Calculated properties

DFT (PBE) predicts that Ga4SbAs2P (space group P-42m) (+1% biaxial strain in the (001) plane) has a volume of 24.8 Å³ per atom.
DFT (PBE) predicts that Sr2RuSnO6 (space group P4/mmm) has a volume of 13.2 Å³ per atom.